Calculated properties

We ran PBEsol on half-Heusler TiIrAs in F-43m and found that its volume is 16.9 Å³ per atom.
We ran HSE06 on ordered BaAl0.5Ga1.5Te4 in P-42m and found that its volume is 35.6 Å³ per atom.
We ran HSE06 on NbMo2C2N in Amm2 (remark: without LO-TO splitting) and found that its highest optical phonon frequency at Γ is 652 cm-1.
When Au2CuSi in P4/mmm is calculated with r2SCAN, the ρ0λ within the basal plane is 9.864 10⁻¹⁶ Ω m² and the ρλ figure of merit for c-axis transport is 9.785 10⁻¹⁶ Ω m².
We ran PBEsol on Na6OTe2 in P-3m1 and found that its volume is 23.1 Å³ per atom.
When Sr2SCl2 in P-3m1 (on the lattice of Ca2SCl2) is calculated with HSE06+D3, the theoretical Eg is 4.45 eV.
When Cr3WSb8 in P422 (-1.2% biaxial strain in the (110) plane) is calculated with r2SCAN (remark: without LO-TO splitting), the highest optical phonon frequency at Γ is 212 cm-1.
We ran PET-OMat-S (machine-learned potential) on ordered Cd0.5Hg0.5Se0.25Te0.75 in P3m1 and found that its volume is 35.1 Å³ per atom.